First-principles data

Nb2Zn3Ga (R-3m), neutral Ga-on-Nb antisite, 24-atom cell, from the pure elements by HSE06 (remark: doubtful: it includes the strain energy of another functional's geometry) → formation energy E_f 2.00 eV